Computed values

crystal; system; method; remark; result
amorphous In-Ga-Zn oxide (In:Ga:Zn = 10:1:1); "In atom (bonded to 6 O; 2.63 Å from the defect) at interstitial H (charge -1; as a hydroxyl; nearest metals In at 2.6 Å, In at 2.6 Å, In at 2.7 Å, In at 2.8 Å and In at 3.1 Å)"; LAK on r2SCAN geometries; "such values missed their lab check, which had only other elements; a learned potential made the glass; it may ionize in a larger cell; metals trap two of the electrons, and in HSE06 such forms are almost never as stable as charge +1; the sign means little, as η is near 1"; ¹¹⁵In quadrupole coupling C_Q (eQV_zz/h) 118 MHz
Al(CH3)2 on Al/Sc-terminated Al3Sc(111) with preadsorbed acac (2.5 nm⁻²); 2.03 nm² cell, acac: acetylacetonate; optB88-vdW//rev-vdW-DF2; the same calculation in rev-vdW-DF2 missed its lab check on clean surfaces; formation energy relative to Al(s), CH4(g) and H2(g) -0.26 eV